Simulation summary

At the mBEEF level, Ag4Au in I4/m (under 2.5 GPa pressure) shows an average volume per atom of 17 Å³ per atom.
At the LDA level, Sr2MgS3 in P-3m1 shows an average volume per atom of 23 Å³ per atom.